Computed values

Q: What does r2SCAN on r2SCAN+rVV10 geometries give for a surface F atom (bonded to 2 Hf, and to Zr of the adsorbate; 0.1 Å above the adsorbate-free surface's top heavy atom) beside intact adsorbed ZrCl4 on monoclinic HfO2(001) after fluorination, with 7.6 F atoms/nm² in bridge sites (at a coverage of 0.95/nm²) (remark: one of several forms of this termination; the surface is metastable, as it has a lower form)?
A: The ground-state Bader charge of F is -0.78 e and the net Bader charge of the core-ionized fluorine atom, core-hole charge included is -0.05 e.